First-principles data

At the rev-vdW-DF2 level, ordered Zr0.5Ti0.5Si in Pmn2_1, No. 31 ((001) plane strained biaxially by -0.5%) shows an electronic density of states near the Fermi level (within about 0.2 eV) of 0.292 states/eV per atom.